Calculated properties

## AgLaNiSi2 [P4/nmm, tetragonal], neutral La vacancy defect, 30-atom supercell, referenced to the pure elements
N12 results
remark: doubtful: it includes the strain energy of another functional's geometry
defect formation energy: 6.13 eV

## PtPd2Te3Se3 [R3]
r2SCAN+D3(BJ) results
density of states within about 0.2 eV of the Fermi level: 0.407 states/eV per atom

## SrPbSe2 [P4/mmm]
HISS+SOC results
mean electron mass: 0.08 m_e

## Cu6Zn [R-3, rhombohedral], (10-11)-oriented surface, thickness t = 4.2 Å
GGA-PBEsol results
surface energy: 1.96 J/m2

## CsCu3S2 [P-3m1, trigonal], neutral S vacancy defect, 36-atom supercell, referenced to the pure elements
r2SCAN+rVV10 results
defect formation energy: 3.38 eV

## RuB [P-6m2], (11-20) surface, 9.9 Å film
HSE06 hybrid DFT results
work function: 4.28 eV

## Ca3Gd4O9 [R3, rhombohedral], Y-on-Ca substitution (site 2 of 3), 1 of 6 replaced
r2SCAN meta-GGA results
calculated widest gap near the Fermi level: 3.366 eV
calculated gap between filled and empty levels: 0.000 eV

## Br2FY [P6_3/mmc, hexagonal], freestanding sheet, 1-layer-thick film
HSE06+D3 results
mean distance to the nearest neighbour: 2.638 Å
height between the outermost atoms: 3.849 Å
lattice constant a: 3.960 Å

## Ni8Si2Zn [Immm, orthorhombic]
r2SCAN meta-GGA results
energy of formation: -0.31 eV/atom

## AlCu4Ti3 [Pmm2, orthorhombic], Zn-on-Al substitution, 1 of 4 replaced
r2SCAN meta-GGA results
density of states within about 0.4 eV of the Fermi level: 0.664 states/eV per atom

## Y3NiIn3Si2 [P31m], neutral Y vacancy, 27-atom cell
HSE06 hybrid DFT results
density of states within about 0.4 eV of the Fermi level: 0.360 states/eV per atom

## CoIrSi [P4/nmm, tetragonal], Ag-on-Ir substitution, 1 of 8 replaced
HSE06 hybrid DFT results
remark: doubtful: a missing or small moment may come from starting with too little spin, or none
density of states within about 0.4 eV of the Fermi level: 0.508 states/eV per atom

## Ni3Ti [C2/m, monoclinic], Pt-on-Ni substitution (site 1 of 2), 1 of 27 replaced
BEEF-vdW results
remark: doubtful: the average over energy may be far from the value at the Fermi level itself, and can even change the other way
density of states within about 0.4 eV of the Fermi level: 0.374 states/eV per atom

## MgGa2GeO6 [C2/c]
HSE06 hybrid DFT results
energy of formation: -1.98 eV/atom

## Hf2InRh2 [P4/mbm, tetragonal], (100)-oriented surface, thickness t = 11.3 Å
N12 results
remark: doubtful: it includes the strain energy of another functional's geometry
surface energy: 1.89 J/m2

## Mo3Ta2 [P4/mmm, tetragonal], (001)-oriented surface, thickness t = 8.0 Å
r2SCAN meta-GGA results
work function: 3.79 eV